vdW-DF2 gives Ca2Zn3CdSe2Te4 (space group C2, no. 5) a formation energy of -0.91 eV per atom.
HSE gives InGa5B2Sb8 (space group R3m, no. 160) (ε_[11-20] = -2%, uniaxial) a theoretical band gap of 0.00 eV.
HSE06+D3(BJ) predicts that La2CuZn (space group R3m, no. 160) (remark: doubtful: it relaxed to a cell whose proportions differ from the given one's by over 8%) has a volume of 22.7 Å³ per atom.
SG4 predicts that PdPbF6 (space group R-3, no. 148) ((0001) plane strained biaxially by +1%) has a mean electronic relative permittivity of 3.771 and a long-wavelength refractive index (mean over directions) of 1.942.
PET-OMAD-S (machine-learned potential) predicts that Cu2GaBS4 (space group I-4) has a shear modulus (Hill average) of 45.69 GPa, a Young's modulus (Hill average) of 118.8 GPa, an elastic constant C11 of 138.1 GPa, an elastic constant C12 of 79.86 GPa, an elastic constant C13 of 79.53 GPa and an elastic constant C33 of 140.5 GPa.
HSE predicts that Ta4Nb (space group P-1, no. 2) has a volume of 18.1 Å³ per atom.
vdW-DF-cx gives Hg3Te2I2 (space group I213, no. 199) a mean electron effective mass of 0.44 electron masses.
HSE predicts that Hf2CN4 (space group P-3m1, no. 164) (+2% strain along the [0001] axis, no transverse cell relaxation) has a mean distance to the nearest neighbour of 1.713 Å, a shortest distance from C to its first shell of neighbours of 1.227 Å and a longest distance from C to its first shell of neighbours of 1.227 Å.
r2SCAN+SOC gives Sc2HfN3 (space group P-3m1, no. 164) a volume of 11.4 Å³ per atom.
HSE gives AlN (space group Fm-3m, no. 225) ((001) plane strained biaxially by -1.2%) a theoretical band gap of 6.01 eV. When unstrained AlN (phase not stated) is measured, the band gap is 6.2 eV (298 K, second group's measurement, ±0.1 eV, optical absorption).
PET-MAD-S 1.6+D3(BJ) (machine-learned potential) gives Ba2ScAuO6 (space group Fm-3m, no. 225) (remark: without LO-TO splitting) a highest zone-center phonon frequency of 692 cm⁻¹.
PET-OMat-S (machine-learned potential) predicts that Mg5PdAl (space group P4/mmm, no. 123) (remark: without LO-TO splitting) has a highest zone-center phonon frequency of 273 cm⁻¹.